DFT results

At the DD-PBE0 on HSE06 geometries level, an As–Li defect pair (As<sub>N</sub>–Li<sub>Ga</sub>) in wurtzite gallium(III) nitride (P6<sub>3</sub>mc) (charge +1, spin 1/2, about C1 symmetry, nucleus: Ga with 3 N at 1.91 to 1.94 Å and 1 As at 2.46 Å, 2.46 Å from the atom with the most spin) (remark: a lower, rearranged state exists) shows a quadrupole coupling eQVzz/h of ⁶⁹Ga of 30.2 MHz and a net spin on the atom (in its Voronoi cell) of 0.051 electrons.
At the r2SCAN on HSE06 geometries level, a Ca–N defect pair (Ca<sub>Ga</sub>–N<sub>O</sub>) in beta-gallia (C2/m) (charge +3, spin 1/2, on the O site with 3 Ga at a mean 1.91 Å and the Ga site with 6 O at a mean 2.00 Å, about C1 symmetry, nucleus: Ga with 5 O at 1.84 to 2.15 Å, 2.72 Å from the atom with the most spin) shows a quadrupole coupling eQVzz/h of ⁶⁹Ga of 35.8 MHz and a net spin on the atom (in its Voronoi cell) of 0.005 electrons.